First-principles data

When a phosphorus substitutional on oxygen (2-fold site) in Hf2BiNaO6 in R3, rhombohedral (1 in 18) is calculated with r2SCAN, the substitution energy is 6.34 eV.

We ran HSE06 on an arsenic substitutional on lithium (site 1 of 3) in TaLi7O6 in R3, rhombohedral (1 in 14) (remark: doubtful: it includes the strain energy of another functional's geometry) and found that its substitution energy is 6.03 eV.

We ran BEEF-vdW on a tin substitutional on antimony in SrBa2Sb2 in P-3m1, trigonal (1 in 12) (remark: doubtful: it includes the strain energy of another functional's geometry) and found that its substitution energy is 1.52 eV.

When a nickel substitutional on zinc (site 1 of 4) in Zn8NbTi3 in P3m1, trigonal (1 in 24) is calculated with MACE-MPA-0 (machine-learned potential), the substitution energy is -0.15 eV.

When Ni substituting for Cu (site 2 of 2) in Cu3Al in Pmmn (1 in 24) is calculated with PBEsol, the substitution energy is -0.37 eV.

When a hafnium substitutional on yttrium in Rh4Y2MgP3 in C222, orthorhombic (1 in 6) is calculated with PBEsol (remark: doubtful: it relaxed to a cell whose proportions differ from the given one's by over 8%), the substitution energy is 1.04 eV.

We ran r2SCAN on a sulfur substitutional on bromine (next to 6 K) in K2CsBr3 in P-3m1, trigonal (1 in 12) and found that its substitution energy is 3.06 eV.

We ran PET-MAD-S 1.6+D3(BJ) (machine-learned potential) on a silver substitutional on cadmium in CdCaBaSb2 in Cmc2_1, orthorhombic (1 in 6) and found that its substitution energy is 0.54 eV.

We ran PET-MAD-S 1.6 (machine-learned potential) on V substituting for La in La2Cu2O5 in Pbam (1 in 8) and found that its substitution energy is 3.57 eV.

When a cesium substitutional on barium in InWBa2O6 in Fm-3m, cubic (1 in 8) is calculated with HSE06 (remark: doubtful: it includes the strain energy of another functional's geometry), the substitution energy is 1.35 eV.

When a silicon substitutional on arsenic (site 1 of 5) in Al3In4P2As5 in Cm, monoclinic (1 in 15) is calculated with r2SCAN, the substitution energy is 2.17 eV.

We ran PBEsol on a cadmium substitutional on tin in SnGa2Y5 in Fmmm, orthorhombic (1 in 4) (remark: doubtful: it relaxed to a cell whose proportions differ from the given one's by over 8%) and found that its substitution energy is 1.68 eV.

When Sr substituting for Ta (site 3 of 3) in TaSe2 in P-6m2 (1 in 16) is calculated with SevenNet-l3i5 (machine-learned potential) (remark: doubtful: it includes the strain energy of another functional's geometry), the substitution energy is 1.00 eV.

When a nitrogen substitutional on oxygen (site 3 of 3) in Gd2Ge2O7 in C2/m, monoclinic (1 in 21) is calculated with PBEsol, the substitution energy is 5.05 eV.

We ran r2SCAN on As substituting for Mn in MnN in I4/mmm (1 in 16) and found that its substitution energy is 3.65 eV.

When an osmium substitutional on iron in Fe4MnSc in F-43m, cubic (1 in 16) is calculated with HSE06 (remark: doubtful: the cell isn't fully relaxed), the substitution energy is -0.33 eV.